Compound, Symmetry, System, Functional, Remark, Result
clean Si(001) 2×1, -, "reaction SiH4(g) → SiH3* + H* (dissociative adsorption; SiH3 goes to the As atom and H to the Si atom) at the two atoms of one dimer (bare Si and bare As), lateral cell area of 2.36 nm²", r2SCAN+rVV10, -, Si-As distance at the transition state (a bond that the reaction forms) 2.80 Å; H-Si distance at the transition state (a bond that the reaction forms) 1.59 Å; Si-H distance at the transition state (a bond that the reaction breaks) 1.78 Å; lower bound on the transition state's imaginary frequency 256 cm-1
bismuth atom replacing sulfur in a free-standing 2H-WS₂ monolayer, -, -, r2SCAN+rVV10, not checked against measurements, formation energy when neutral (from solid Bi and α-S) 3.04 eV
a-SiO₂ (4.1 OH/nm²), -, "reaction Ru(tmm)(CO)3 → Ru(tmm)(CO)2* + CO (Ru(tmm)(CO)3 = tricarbonyl(trimethylenemethane)ruthenium) at a full inhibitor layer of benzotriazole (bound by benzotriazole + OH* → C6H4N3* + H2O; 2.1 per nm²), slab cell with a surface area of 1.45 nm²", ωB97M-V//r2SCAN+rVV10, not checked against measurements; an unconfirmed saddle; one patch of a glass that a learned potential made; the slab has a lower form, "transition-state energy (relative to the separated reactants) 1.17 eV; activation barrier (from the adsorbed state) 2.04 eV; shift of the transition-state energy by the inhibitor (inhibited less uninhibited surface, each at its best site) 0.33 eV"
YAl₃, P6₃/mmc, no deviation from stoichiometry, PBEsol + transition-state theory with r2SCAN vibrations, the same calculation in r2SCAN missed its lab check on diffusion in compounds; a lower path may exist, Arrhenius activation energy at 300 °C of the net-transport (not tracer) diffusivity of whole formula units (along c) 4.54 eV; log10 of the net-transport (not tracer) diffusivity of whole formula units in cm²/s at 100 °C (along c) -58.5; log10 of the net-transport (not tracer) diffusivity of whole formula units in cm²/s at 300 °C (along c) -37.1; log10 of the net-transport (not tracer) diffusivity of whole formula units in cm²/s at 400 °C (along c) -31.1
low-density amorphous structure of InGaZnO₄ at 5.24 grams per cubic centimetre, -, "O atom (bonded to 2 In and 1 Ga at 1.83 to 2.11 Å), defect-free quenched configuration #1", LAK on r2SCAN geometries, such values missed their lab check; a learned potential made the glass, quadrupole coupling C_Q of ¹⁷O 5.52 MHz
hydrogen interstitial (H_i) in amorphous Ga-Zn oxide with Ga:Zn = 1:5, -, average over sites, DFT-HSE06, "a learned potential made the glass; not checked against measurements; the RPA puts such levels lower in energy; some of its traps are shallow in r2SCAN, and may ionise in a larger cell", "transition level below conduction band (+1/-1) -0.45 eV; transition level below conduction band (+1/-1, after any downhill hop at each charge) -0.45 eV"
zinc in place of an tantalum atom in amorphous Ta₃₆Si₁₄N₅₀, -, average over sites, PBEsol on r2SCAN geometries, not checked against measurements; a learned potential made the glass; only 1 site gave a value, substitution energy (against bulk Zn and bulk Ta) 1.77 eV
GaAs (F-43m) with N replacing 3.12% of the As atoms (6.9×10²⁰ cm⁻³), -, "periodic charge-neutral doping, pristine r2SCAN lattice constants, SOC not included", HSE06 on r2SCAN geometries, this method missed its lab check, computed change in the band gap on doping (between the host-like band edges) -0.535 eV
alpha-Ge, -, "defect pair of a substitutional N atom and a substitutional P atom, at the measured lattice, charge 0, atom: Ge with 1 N at 1.94 Å and 3 Ge at 2.45 to 2.53 Å, 1.9 Å from the defect", DFT-r2SCAN, -, Bader charge of Ge (ground state) 0.52 e; change in the Bader charge of Ge (from the perfect crystal) 0.52 e
amorphous In-Ga-Zn oxide (In:Ga:Zn = 1:3:2), -, "O atom (bonded to 3 Ga; 3.63 Å from the defect) at interstitial H (charge -1; as a hydroxyl; nearest metals Zn at 2.4 Å, In at 2.7 Å, In at 2.8 Å, Ga at 2.8 Å and Ga at 3.0 Å)", DFT-r2SCAN, "such values missed their lab check; a learned potential made the glass; it may ionize in a larger cell; metals trap two of the electrons, and in HSE06 such forms are almost never as stable as charge +1", quadrupole coupling C_Q of ¹⁷O 3.92 MHz; field-gradient asymmetry η 0.17
interstitial H in amorphous In-Ga-Zn-O with an In:Ga:Zn atomic ratio of 2:1:2, -, "structure 2, 161 atoms per cell", r2SCAN + transition-state theory, "a learned potential made the glass; the activation energy is too high, to judge by measurements", "log10 of the defect's diffusivity in cm²/s (charge +1, at 100 °C) -20.2; log10 of the defect's diffusivity in cm²/s (charge +1, at 200 °C) -16.2; log10 of the defect's diffusivity in cm²/s (charge +1, at 300 °C) -13.5; log10 of the defect's diffusivity in cm²/s (charge +1, at 400 °C) -11.6"
baddeleyite-type HfO₂, -, "Mo at an interstitial site, charge +1, spin 1/2, about C1 symmetry, nucleus: Mo with 6 O at 2.10 to 2.23 Å and 3 Hf at 2.58 to 2.70 Å, part of the defect and with the most spin", DFT-HSE06, "transition-metal guests' couplings missed their lab check; the orbital term is left out, and may be large", isotropic ⁹⁵Mo hyperfine coupling a -32.0 MHz; axial ⁹⁵Mo hyperfine coupling b (A∥ = a + 2b) -19.9 MHz
aq. reaction producing CH₃COOH + Si(OH)(GeH₃)₂(OSiH₃) from CH₃C(O)OOH + Si(OH)(GeH₃)₂(SiH₃), -, "1 M undissociated species in pure water, implicit solvent only", PBE0-D3(BJ)/SMD//B3LYP-D4, checked against only a few measurements, Gibbs energy of reaction at 25 °C -491.8 kJ/mol
the reaction CH3CH(CH3)N* + O* → CH3C(CH3)N* + OH* on Cu(111), -, -, rev-vdW-DF2, not checked against measurements, reaction energy (each species adsorbed separately) -0.59 eV
MoAl₅, R3̄c, r²SCAN geometry, HSE06 + Boltzmann transport with a constant mean free path, the same calculation in r2SCAN missed its lab check, apparent carrier density from the size of the mean Hall coefficient at 295 K 1.50 ×10²² cm⁻³; Hall mobility at 295 K per nm of mean free path 1.90 cm²/(V s)
(111) fcc Cu / (112) I4/mmm Pt₂Si heterojunction, -, "written bottom/top, 16:4 surface unit cells matched, mismatch strain up to 2.4%, each crystal twisted by 10° from the previous one (close-packed rows)", PBEsol + SOC + Landauer transport, the same calculation in r2SCAN missed its lab check on sharp joins of pure metals; an idealized interface, specific resistance 1.16 fΩ m²; mean electron reflection probability (incident from the lower Cu) 60.9 %; mean electron reflection probability (incident from the upper Pt2Si) 39.8 %; Landauer conductance per area 0.4354 ×10¹⁵ S/m²
rutile SnO₂, P4₂/mnm, "defect pair of an Al substitutional on Sn and an O vacancy defect, lowest-energy structure taken separately for each charge", DD-r2SCAN, the supercell may bias an open shell's anisotropy; not checked against measurements, "lowest principal value of the elastic dipole (positive if it expands the crystal) (charge +2, Fermi level at the valence band top) -22.5 eV; middle principal value of the elastic dipole (positive if it expands the crystal) (charge +2, Fermi level at the valence band top) -6.3 eV; highest principal value of the elastic dipole (positive if it expands the crystal) (charge +2, Fermi level at the valence band top) 8.9 eV"
"defect of charge +2 consisting of holes self-trapped as a peroxide in an amorphous oxide of indium, gallium and zinc in the atomic ratio 3:1:2", -, "on atoms within a few Å of an O site at the top of the valence band, originally bonded to Zn at 1.95 Å, Zn at 2.00 Å, In at 2.08 Å, Zn at 2.39 Å", DFT-HSE06, "a learned potential made the glass; not checked against measurements, and a related check on crystals missed; one site in one model", transition level below conduction band (+2/0) 0.98 eV; transition level above valence band (+2/0) 1.10 eV
reaction of adsorbed Zn(C₂H₅) with adsorbed H to form adsorbed Zn and adsorbed C₂H₆ on Mo(110), -, -, r2SCAN+rVV10//rev-vdW-DF2, "the same calculation in rev-vdW-DF2 missed its lab check; only an estimate, as no saddle converged", activation barrier from the separately adsorbed reactants 0.96 eV
Pt/a-HfO₂/Pt junction with (111)-oriented electrodes, -, model's 4 Pt atoms bonded to nine Pt in the electrode in a stack, PBEsol on r2SCAN geometries, "atoms' shifts narrowly missed their lab check; one small model of the interface; the stack has a lower, rebuilt form", mean initial-state Pt 4f binding-energy shift (relative to the mean line inside the electrode) -0.32 eV; lowest initial-state Pt 4f binding-energy shift (relative to the mean line inside the electrode) -0.36 eV; highest initial-state Pt 4f binding-energy shift (relative to the mean line inside the electrode) -0.29 eV
subsurface interstitial B under the Al/Ni-terminated NiAl(110) surface, -, "1.4 B atoms/nm², most stable site up to 2.15 Å deep", BEEF-vdW on rescaled rev-vdW-DF2 geometries, the same calculation in rev-vdW-DF2 missed its lab check on pure metals, "absorption energy (B taken from gaseous BH3 minus 3/2 H2, negative if exothermic) 0.62 eV; energy relative to B on the surface 0.69 eV"
an intermediate of the gas-phase ligand exchange TaF5 + Al(C2H5)3 → Ta(C2H5)F4 + Al(C2H5)2F, -, "singlet, with both the old and the new bonds", ωB97M-V//ωB97X-D3(BJ), not checked against measurements, enthalpy at 298 K relative to the separated reactants -113.6 kJ/mol
a-GaZnO (Ga:Zn = 2:1), -, "O atom (bonded to 2 Ga and 1 Zn at 1.80 to 2.03 Å), defect-free quenched configuration #2", HSE06 on r2SCAN geometries, such values missed their lab check; a learned potential made the glass, quadrupole coupling C_Q of ¹⁷O 3.96 MHz
crystalline AsI₃, -, "molecular crystal, sp. gr. R3̄, Z(primitive) = 2", rev-vdW-DF2, "this method missed its lab check on differences between like compounds; the crystal's bond lengths may be wrong, to judge by measurements; the molecule's bonding changes as it leaves the crystal; this functional's sublimation energies depend on the pseudopotentials", static sublimation energy (no vibrations) 117.5 kJ/mol; sublimation enthalpy at 298 K 112.7 kJ/mol; energy to separate the crystal into unrelaxed molecules 204.7 kJ/mol; energy change of a free molecule on relaxing from its shape in the crystal -87.2 kJ/mol
bare Ru(0001) surface, -, "tricarbonyl(trimethylenemethane)ruthenium adsorbed on a full inhibitor layer of 1-hexyne (bound by BuCCH → C6H9* + ½ H2; 6.3 per nm²), less one molecule per cell,, slab cell with a surface area of 1.57 nm²", optB88-vdW//r2SCAN+rVV10, not checked against measurements, molecular adsorption energy (negative if bound) -0.56 eV
8-formula-unit BaTiO₃ perovskite supercell with 1 Y substituted for Ti and 1 F for O, -, "lowest-energy configuration found, zero stress, space group P1, pseudocubic axes with a ≤ b ≤ c", PBEsol on r2SCAN+rVV10 geometries, not checked against measurements, mean Born effective charge of Ba along a 2.78 e; mean Born effective charge of Ba along b 2.75 e; mean Born effective charge of Ba along c 2.83 e; mean Born effective charge of Ti along a 5.77 e; mean Born effective charge of Ti along b 5.63 e; mean Born effective charge of Ti along c 5.40 e
diamond cubic Si, Fd-3m, "Al on Si's site next to N on Si's site, charge -1, spin 1/2, about Cs symmetry, nucleus: Si with 4 Si at 2.35 to 2.36 Å, 3.75 Å from the atom with the most spin, mean of 2 alike", DFT-HSE06, the isotropic part lacks core polarization, isotropic ²⁹Si hyperfine coupling a -36.1 MHz; axial ²⁹Si hyperfine coupling b (A∥ = a + 2b) -3.91 MHz
zinc-blende GaAs, -, "Mg at an interstitial site, charge state +2, free-carrier scattering neglected, defect concentration 1 × 10²⁰ cm⁻³, T = 300 K, RTA", PBEsol (partly with r2SCAN force constants) + T-matrix and Boltzmann transport, the same calculation in r2SCAN missed its lab check on dopants that give free carriers; the defect's scattering is probably a little low, phonon frequency (below which 50% of the heat is carried) 1.3 THz; phonon mean free path (below which 50% of the heat is carried) 320 nm
transition state in the aqueous oxidation of the Si-H bond of Si(SiH3)3-H (a cluster model of silicon) by HOCl, -, "3 further explicit waters, etchant at 1 mol/L, one-step oxidation; at this point: Si-O forms, H-O forms, Si-H breaks, O-Cl breaks and 2 H transfers", B3LYP-D4/C-PCM, -, Si-H distance (bond to the leaving group) 1.627 Å; magnitude of the imaginary frequency 740 cm-1; Si-O distance (forming bond) 2.927 Å; angle between the forming bond and the bond to the leaving group 6 degrees
hexagonal GaN, -, "defect pair of an Al substitutional on Ga and a Ga vacancy defect, charge -2, spin 1/2, about C1 symmetry, nucleus: Ga with 4 N at 1.92 to 1.95 Å, 1.93 Å from the atom with the most spin", DFT-HSE06, -, quadrupole coupling eQVzz/h of ⁶⁹Ga -14.4 MHz; field-gradient asymmetry η 0.54; net spin on the atom (in its Voronoi cell) -0.003 electrons; net s spin on the atom (in its PAW sphere) -0.005 electrons; net p spin on the atom (in its PAW sphere) -0.011 electrons; net d spin on the atom (in its PAW sphere) 0.011 electrons
"anion dissociation (RhO(OH)⁻ → Rh(OH)⁻ + O, gas phase)", -, -, ωB97M-V//ωB97X-D3(BJ), not checked against measurements; a ground state's spin is unsure; spin-contaminated, dissociation energy at 0 K 5.27 eV
the gas-phase reaction Nb(OtBu)5 + H2O → Nb(OH)(OtBu)4 + tBuOH, -, -, PBE0-D3(BJ), not checked against measurements, reaction enthalpy at 298 K 2.3 kJ/mol; reaction entropy at 298 K and 1 bar 41 J/(mol K)